Calculated properties

Task: estimate the DFT (r2SCAN) result for HfZrSi2Se8 (space group I-4).
Answer: formation energy -0.79 eV per atom

Q: What does PET-MAD-S 1.6 (machine-learned potential) give for Pd4AgAuSn2 (space group P4/mmm) (1 + 1 superlattice)?
A: The formation energy is -0.37 eV per atom.

Task: estimate the DFT (r2SCAN) result for CsPbP (space group R3m).
Answer: formation energy -0.39 eV per atom

Task: estimate the DFT (PBEsol) result for SrCaNi2Sn2Ge4 (space group Aem2) (2 + 2 superlattice).
Answer: formation energy -0.46 eV per atom

Task: estimate the hybrid DFT (HSE06) result for AgCu2 (space group Cmcm) (remark: doubtful: it includes the strain energy of another functional's geometry).
Answer: formation energy 0.09 eV per atom

Task: estimate the WC result for NbMoAs2 (space group Pc) (2 + 2 superlattice) (remark: doubtful: it includes the strain energy of another functional's geometry).
Answer: formation energy -0.46 eV per atom

Task: estimate the hybrid DFT (HSE06) result for BiSbNb2O8 (space group Cm) (2 + 2 superlattice).
Answer: formation energy -2.16 eV per atom

Q: What does DFT (r2SCAN) give for TaFe2Pt (space group P4/mmm) (remark: doubtful: it includes the strain energy of another functional's geometry)?
A: The formation energy is -0.20 eV per atom.